According to GW (G0W0 from PBEsol), zinc-blende GaN in F-43m (-0.8% uniaxial strain along [110]) has a calculated band gap E<sub>g</sub> of 2.90 eV. In experiments on unstrained GaN (zincblende, F-43m), the band gap is 3.27 eV (direct).
At the HSE06 level, ordered Mg<sub>0.5</sub>Zn<sub>0.5</sub>GeO<sub>2</sub> in Pmm2, no. 25 shows a calculated band gap E<sub>g</sub> of 0.83 eV.
According to PBEsol+DMFT, TaV2WTe8 in Imm2 has a calculated band gap E<sub>g</sub> of 0.00 eV.
At the r2SCAN level, ordered Sn<sub>0.25</sub>Ge<sub>0.5</sub>Si<sub>0.25</sub>Te<sub>2</sub> in P-4, no. 81 (remark: doubtful: it relaxed to a cell whose proportions differ from the given one's by over 8%) shows a calculated band gap E<sub>g</sub> of 0.77 eV.
At the HSEsol level, NbWCu₂Rh₂ in #44 shows a calculated band gap E<sub>g</sub> of 0.00 eV.
According to mBJ, InYAl<sub>2</sub>N<sub>4</sub> in P3m1, no. 156 has a calculated band gap E<sub>g</sub> of 2.39 eV.
According to LDA, KTlCl<sub>4</sub> in I4<sub>1</sub>/a, no. 88 (+1.5% biaxial strain parallel to (100)) has a calculated band gap E<sub>g</sub> of 2.22 eV.
According to HSE06+D3(BJ), C<sub>6</sub>H<sub>12</sub>S<sub>2</sub> in P-1, no. 2 has a calculated band gap E<sub>g</sub> of 3.35 eV.